Simulation summary

When the third transition state in the aqueous cleavage of the Mo-O bond of MoO2(OH)-OMoO2OH (a cluster model of MoO3) by two HF (3 further explicit waters, etchant at 1 mol/L, its parts already together, a path on which the metal first binds the new group; at this point: Mo-O breaks) is calculated with B3LYP-D4/C-PCM, the length of the Mo–O bond to the leaving group is 3.307 angstrom and the imaginary-mode frequency ν_i (magnitude) is 43 cm⁻¹.